Computed values

Crystal & System & Functional & Total magnetization [Bohr magnetons] \\
\hline
one Cl atom on freestanding graphene bearing a divacancy whose 4 pore-rim carbon atoms have been exchanged for N & at its landing site & HSE06-D3(BJ) on r²SCAN+rVV10 geometries & 1 \\